DFT results

When In5BNAs5 [Cm] is calculated with DFT (r2SCAN), the electronic DOS in a window of about ±0.4 eV centered on the Fermi energy is 0.127 states/eV per atom.
When FeIr3 [Pm-3m] (+1.6% uniaxial strain along [001], other dimensions held) is calculated with DFT (r2SCAN), the electronic DOS in a window of about ±0.4 eV centered on the Fermi energy is 0.952 states/eV per atom, the highest spin magnetic moment among all atomic sites is 3.228 μ_B, the E_strain is 4.707 meV/atom and the uniaxial stress (+ tensile, − compressive) is 6.840 GPa.
We ran OFR2 on trigonal MoZrSeTe3 [P3m1] and found that its electronic DOS in a window of about ±0.4 eV centered on the Fermi energy is 0.315 states/eV per atom.
We ran DFT (LDA) on trigonal VMo3S7Se [P3m1] (using the NbMo3S7Se cell parameters) and found that its electronic DOS in a window of about ±0.4 eV centered on the Fermi energy is 0.205 states/eV per atom, its spin polarisation in the vicinity of the Fermi level is -7.48 % and its highest spin magnetic moment among all atomic sites is 0.487 μ_B.
We ran optB86b-vdW on monoclinic Fe2PdPtTe8 [C2/m] and found that its electronic DOS in a window of about ±0.4 eV centered on the Fermi energy is 0.727 states/eV per atom, its spin polarisation in the vicinity of the Fermi level is -33.44 % and its highest spin magnetic moment among all atomic sites is 0.772 μ_B.
When cubic Pt3Mg7 [Im-3m] is calculated with DFT (r2SCAN) (remark: doubtful), the electronic DOS in a window of about ±0.4 eV centered on the Fermi energy is 0.334 states/eV per atom.
When Mg4La4BiAs3O2 [Amm2] (on the lattice of Mg4La4BiSb3O2) is calculated with DFT (LDA), the electronic DOS in a window of about ±0.4 eV centered on the Fermi energy is 0.466 states/eV per atom.
When tetragonal MnN (manganese mononitride) [I4/mmm] (+1% (001) biaxial strain) is calculated with PBEsol+SOC, the electronic DOS in a window of about ±0.4 eV centered on the Fermi energy is 0.517 states/eV per atom, the highest spin magnetic moment among all atomic sites is 2.941 μ_B and the maximum on-site orbital magnetic moment (absolute value) is 0.003 μ_B. Measurements on unstrained MnN (θ, tetragonally distorted rocksalt, I4/mmm) find an ordered moment of 3.3 μB (for Mn, 298 K, neutron powder diffraction).